GGA-PBE gives Y2HfGeO7 (Cm) a heat of formation of -2.92 eV per atom.
PET-MAD-S 1.6 (machine-learned potential) predicts that TaWMo2 (P2/m) has a heat of formation of -0.07 eV per atom.
GGA-PBE gives calcium zirconium trioxide (P4mm) a heat of formation of -3.36 eV per atom. When CaZrO3 (Pnma) is measured, the formation enthalpy is -1765.2 kJ/mol (298 K).
GGA-PBE gives HfWO4 (Pc) a heat of formation of -2.52 eV per atom.
PET-MAD-S 1.6+D3(BJ) (machine-learned potential) predicts that HfSSe (P-3m1) (P-3m1 chemical order, 12% hetero-pairs) has a heat of formation of -1.72 eV per atom.
GGA-PBEsol predicts that InSc2AlSe6 (R3) has a heat of formation of -1.12 eV per atom.
GGA-PBE predicts that AuCu2Cl3 (P3m1) (remark: doubtful: it includes the strain energy of another functional's geometry) has a heat of formation of -0.22 eV per atom.
PET-OMat-S (machine-learned potential) predicts that YGaAl2N4 (P3m1) has a heat of formation of -1.09 eV per atom.
SCAN gives a 2D sheet of SnNb2S6 (remark: doubtful: it includes the strain energy of another functional's geometry) a heat of formation of -0.84 eV per atom.
GGA-PBE predicts that CrMnTe2 (P-3m1) has a heat of formation of -0.06 eV per atom.
GGA-PBEsol gives Sr3ZrSn2O9 (Pmm2) a heat of formation of -2.63 eV per atom.
r²SCAN predicts that SrAl2Si2 (P-3m1) has a heat of formation of -0.36 eV per atom.
r²SCAN predicts that yttrium sesquioxide (R-3c) (remark: doubtful: it includes the strain energy of another functional's geometry) has a heat of formation of -3.83 eV per atom. In experiments on Y2O3 (cubic, Ia-3), the formation enthalpy is -455.4 kcal/mol (298 K).
GGA-PBEsol predicts that HfOsSi (P-62m) has a heat of formation of -0.87 eV per atom.
DFT-LDA predicts that Sc2SeTe2 (R3m) (remark: doubtful: it includes the strain energy of another functional's geometry) has a heat of formation of -1.34 eV per atom.
rev-vdW-DF2 predicts that ZnSnO2 (P4mm) has a heat of formation of -1.27 eV per atom.
GGA-PBE predicts that CaHgGeSe3 (P-6) has a heat of formation of -0.58 eV per atom.
MACE-MPA-0 (machine-learned potential) predicts that Tl2La2Sb2O (Imm2) has a heat of formation of -1.20 eV per atom.
WC gives Hf2Ti3TaN6 (Cm) (remark: doubtful: it includes the strain energy of another functional's geometry) a heat of formation of -1.79 eV per atom.
r²SCAN gives TaNbAs2O10 (Pm) a heat of formation of -1.88 eV per atom.
PET-OMat-S (machine-learned potential) predicts that In2B2SbP3 (Fmm2) has a heat of formation of 0.13 eV per atom.
GGA-PBEsol gives TaW2N3 (P-6m2) a heat of formation of -0.63 eV per atom.
GGA-PBEsol predicts that Na2BeSiO4 (Pc) has a heat of formation of -2.52 eV per atom.
GGA-PBE predicts that Cs2CaCl4 (I4/mmm) (remark: doubtful: it includes the strain energy of another functional's geometry) has a heat of formation of -2.22 eV per atom.